Calculated properties

When Sc6Si2C (Fm-3m) is calculated with HSE12s, the theoretical band gap is 0.00 eV.
We ran r2SCAN+D3(BJ) on a (010)-oriented surface of Ta4CN (C2/m) (film thickness 7.7 Å) and found that its surface energy is 3.80 J/m².
We ran r2SCAN on the point defect Nb_Mo in intermetallic W3Mo (C2/m) (1-in-8 replacement) and found that its density of states within about 0.4 eV of the Fermi level is 0.455 states/eV per atom.
When the point defect Ta_V in rubidium vanadium arsenide Rb2VAs2 (Ibam) (1-in-6 replacement) is calculated with r2SCAN+rVV10, the net spin moment of the cell is 6 μB and the largest spin moment on one atom is 1.624 μB.